crystal; system; theory; remark; result
gas-phase reaction SnMe2(OMe)2 → SnMe(OMe)2 + Me; -; CCSD(T)//PBE0-D3(BJ); -; enthalpy of bond dissociation at 298 K 289.0 kJ mol⁻¹
the gas-phase reaction NiCl2(CO) → NiCl2 + CO; -; CCSD(T)//PBE0-D3(BJ); "a ground state's spin is unsure; the program warned about an electronic state"; enthalpy of bond dissociation at 298 K 67.1 kJ mol⁻¹
gas-phase reaction NbO(OtBu)3 → NbO(OtBu)2 + OtBu; -; r²SCAN-D4//PBE0-D3(BJ); not checked against measurements; enthalpy of bond dissociation at 298 K 451.6 kJ mol⁻¹
gas-phase reaction Pt(CO)3(py) → Pt(CO)3 + pyridine; py: pyridine; ωB97M-V//PBE0-D3(BJ); not checked against measurements; "enthalpy of bond dissociation at 298 K 20.3 kJ mol⁻¹; ΔG_r at 298 K and 1 bar -21 kJ mol⁻¹; ΔG_r at 500 K and 1 bar -52 kJ mol⁻¹; ΔG_r at 700 K and 1 bar -84 kJ mol⁻¹"
gas-phase reaction In(NMe2)2(OiPr) → In(NMe2)(OiPr) + NMe2; -; ωB97M-V//PBE0-D3(BJ); not checked against measurements; "enthalpy of bond dissociation at 298 K 227.7 kJ mol⁻¹; ΔG_r at 298 K and 1 bar 172 kJ mol⁻¹; ΔG_r at 500 K and 1 bar 132 kJ mol⁻¹; ΔG_r at 700 K and 1 bar 92 kJ mol⁻¹"
gas-phase reaction Te(nPr)Cl → TeCl + nPr; -; CCSD(T)//PBE0-D3(BJ); spin-orbit coupling is treated only roughly; enthalpy of bond dissociation at 298 K 221.9 kJ mol⁻¹
the gas-phase reaction InMe(OMe)2 → InMe(OMe) + OMe; -; r²SCAN-D4//PBE0-D3(BJ); not checked against measurements; enthalpy of bond dissociation at 298 K 272.5 kJ mol⁻¹
gas-phase reaction PtBr → Pt + Br; -; ωB97M(2)//PBE0-D3(BJ); "not checked against measurements; spin-orbit coupling is treated only roughly; a ground state's spin is unsure; the program warned about an electronic state"; enthalpy of bond dissociation at 298 K 260.1 kJ mol⁻¹